DFT results

4H-carborundum, N atom occupying a C lattice site paired with a B atom occupying a C lattice site, 4H polytype, charge +1, spin 1/2, on the hexagonal site of C and the quasi-cubic site of C, about C1 symmetry, nucleus: C with 4 Si at 1.89 to 1.91 Å, 3.07 Å from the atom with the most spin
functional: HSE06
isotropic ¹³C hyperfine coupling a: 15.9 MHz
axial ¹³C hyperfine coupling b (A∥ = a + 2b): 11.1 MHz
net spin on the atom (in its Voronoi cell): 0.101 electrons
net s spin on the atom (in its PAW sphere): 0.004 electrons
net p spin on the atom (in its PAW sphere): 0.061 electrons